{"formula": "RhNiY₂O₆", "sg": "C2/m, #12", "xc": "r²SCAN+U", "field gradient Vzz (Rh) [×10²¹ V/m²]": -17.3, "field gradient's asymmetry (Rh)": 0.40}